Computed values

formula & symmetry & case & method & remark & result & experiment \\
\hline
ordered CuIn$_{0.5}$Al$_{0.5}$O$_2$ & C2/m & +1% biaxial strain in the (001) plane & AM05 & doubtful & hole effective mass (harmonic mean over directions) 2.961 m0 & - \\
titanium dioxide & P4$_2$/nmc & - & GGA-PBEsol & doubtful & hole effective mass (harmonic mean over directions) 1.125 m0 & TiO2 (anatase, I41/amd): hole mass 0.8 m_e (298 K) \\
SiO2 & P6222 & +1.5% uniaxial strain along [1-100], other dimensions held & r²SCAN & doubtful & hole effective mass (harmonic mean over directions) 2.471 m0; elastic strain energy 1.813 meV/atom & - \\
GaIn$_2$BN$_4$ & Pm & - & GGA-PBEsol & - & hole effective mass (harmonic mean over directions) 0.264 m0 & - \\
ordered Ge$_{0.75}$Si$_{0.25}$O$_2$ & Cmmm & +1% biaxial strain in the (001) plane & GGA-PBE & - & hole effective mass (harmonic mean over directions) 1.376 m0; elastic strain energy 1.835 meV/atom; direction-averaged in-plane stress σ$_{ip}$ (positive for tension) 3.370 GPa & - \\
AlPb2TaO6 & Pmm2 & - & r²SCAN & - & hole effective mass (harmonic mean over directions) 0.517 m0 & - \\
KNaBi2Hf4O12 & Pmm2 & +0.5% biaxial strain in the (100) plane & GGA-PBEsol & - & hole effective mass (harmonic mean over directions) 1.775 m0; elastic strain energy 0.465 meV/atom; direction-averaged in-plane stress σ$_{ip}$ (positive for tension) 1.288 GPa & - \\
ordered Zr$_{0.25}$Hf$_{0.75}$O$_2$ & Cm & - & DFT-LDA & doubtful & hole effective mass (harmonic mean over directions) 1.104 m0 & - \\